{"compound": "Zn3ScAlS6", "space_group": "R3m", "method": "HSE06+D3(BJ)", "me* [m0]": 0.68}
{"compound": "CsBaSbBr6", "space_group": "P312", "method": "DFT (r2SCAN)", "me* [m0]": 1.19}
{"compound": "InGa2BAs3P", "space_group": "Cm", "method": "DFT (r2SCAN)", "me* [m0]": 0.10}
{"compound": "CsKOsO4", "space_group": "I-4", "method": "DFT (PBEsol)", "me* [m0]": 3.25}